With HSE06+D3(BJ), we obtain for a •O≡Hf3 center near the interface of a-HfO2 with single-layer WS2 (1.4 Å into the amorphous HfO2 from interface 2, total charge 0, reaction: O-H + H′2 → O-H′ + HH′) (remark: one path at one site in one model; not checked against measurements) a relative energy of the initial configuration (zero: neutral passivated defect alone + gaseous H2) of 0.22 eV, a transition state (TS) energy with the non-interacting neutral passivated defect and H2 gas molecule as the reference of 1.23 eV and an energy of the final state with respect to the neutral passivated site alone and a free H2 molecule of 0.22 eV.